Formula	Symmetry	Case	Theory	Remark	Result
CoNi3Pd2	P3m1	-	PBEsol	-	volume 12.0 Å³/atom
tetragonal NiAg2SnTe4	I-42m, #121	-	SevenNet-l3i5 (machine-learned potential)	-	minimum optical phonon frequency ω_min at the Γ point (imaginary modes negative) 26.03 1/cm
rhombohedral SnGeSi8	R3m, #160	-	HSE06	doubtful: it includes the strain energy of another functional's geometry	E_form 0.07 eV/atom
hexagonal Ni6Ge2Si	P-6, #174	-	PBEsol	-	bulk modulus B 200 GPa
tetragonal Mg2CdZnSe4	P-42m, #111	-	r2SCAN+D3(BJ)-ATM	-	theoretical minimum vertical band gap 2.270 eV
cubic W3Ir	Pm-3n, #223	-	LDA	-	N(E) within ~0.2 eV of EF 0.979 states/eV per atom
rhombohedral La2CuAg	R3m, #160	-	PBEsol	-	volume 28.0 Å³/atom
hexagonal CsNaS	P-6m2, #187	-	PBEsol	-	effective mass of electrons 0.29 m₀
Li2CdZnAs2	R3m	-	HSE06	-	theoretical energy band gap 1.02 eV
triclinic Au2Cu	P-1, #2	-	WC	-	N(E) within ~0.4 eV of EF 0.285 states/eV per atom
monoclinic BaAu2P2	P2_1/m, #11	-	PET-OMat-S (machine-learned potential)	-	minimum optical phonon frequency ω_min at the Γ point (imaginary modes negative) 10.98 1/cm
NbNiCuAl	F-43m	on the lattice of ZrNiCuAl	r2SCAN	-	mean distance to the closest neighbouring atom 2.658 Å; avg. NN distance at the Nb site (8 neighbors) 2.658 Å